DFT results

Cs2PuCl6 (P-3m1)
functional: r2SCAN+rVV10
size of the spin moment per plutonium atom with spin-orbit interaction included: 3.66 μ_B
net spin magnetic moment including spin–orbit interaction: 3.84 μB per formula unit

Na3Ba7Pd2 (Cmmm)
functional: DFT (r2SCAN)
Vzz at the Pd nucleus: 0.67 ×10²¹ V/m²
asymmetry parameter of the electric field gradient at Pd: 0.00
magnitude of the Pd quadrupole coupling constant: 10.6 MHz
highest Pd NQR frequency: 3.19 MHz

Ag2InTeSe4 (I-4m2)
functional: DFT (r2SCAN)
average imaginary part of the interband relative permittivity (800–2500 nm): 19

CeRhAsN (P4/nmm)
functional: DFT (r2SCAN)
average Ce Bader charge: 1.95 e
average Rh Bader charge: -0.27 e
average As Bader charge: -0.24 e
average N Bader charge: -1.45 e

VFeCoZn (F-43m)
functional: DFT (r2SCAN)
V 3d orbital occupancy per atom: 4.1
occupied V 3d band center relative to the Fermi level: -1.91 eV
Fe 3d orbital occupancy per atom: 6.9
occupied Fe 3d band center relative to the Fermi level: -2.17 eV
Co 3d orbital occupancy per atom: 7.9
occupied Co 3d band center relative to the Fermi level: -2.33 eV

Li2MnGeBr6 (R3)
functional: r2SCAN+U+rVV10
ΔHf: -1.21 eV/atom

Sr2Au3GaAl4 (P-4m2)
functional: DFT (r2SCAN)
Vzz at the Sr nucleus: 2.67 ×10²¹ V/m²
asymmetry parameter of the electric field gradient at Sr: 0.49
magnitude of the Sr quadrupole coupling constant: 19.7 MHz
highest Sr NQR frequency: 3.21 MHz
Vzz at the Ga nucleus: -7.07 ×10²¹ V/m²
asymmetry parameter of the electric field gradient at Ga: 0.00

CaAu6Sn (P-1)
functional: DFT (r2SCAN)
width of the hyperbolic region: 0.00 eV
average imaginary part of the interband relative permittivity (800–2500 nm): 51